First-principles data

m-HfO₂(010) with TiN(001) top and bottom electrodes and 3.7 additional O atoms per nm², model's 24 N atoms bonded to five Ti in the electrode in a stack / PBEsol on r²SCAN geometries (remark: atoms' shifts narrowly missed their lab check; one small model of the interface) / mean initial-state N 1s binding-energy shift (relative to the mean line inside the electrode) -0.53 eV / lowest initial-state N 1s binding-energy shift (relative to the mean line inside the electrode) -0.65 eV / highest initial-state N 1s binding-energy shift (relative to the mean line inside the electrode) -0.40 eV